Q: What does MACE-MPA-0 (machine-learned potential) give for the point defect Cu_Pd (5-fold site) in LaPd2SbP [Cmme] (1/12 substitution)?
A: The energy of substitution is 0.77 eV.

Q: What does HSE06 hybrid DFT give for the point defect Fe_Si in Mn5Si3-type Zr5Si3 [P63/mcm] (1/12 substitution)?
A: The energy of substitution is 3.05 eV.

Q: What does HSE06 hybrid DFT give for Mo substituting for Ir in Cr3Ir [Pm-3n] (1 in 8) (remark: doubtful: it includes the strain energy of another functional's geometry)?
A: The energy of substitution is 0.66 eV.

Q: What does GGA-PBEsol give for the point defect P_N in θ-tantalum nitride [P-6m2] (1/18 substitution)?
A: The energy of substitution is 3.08 eV.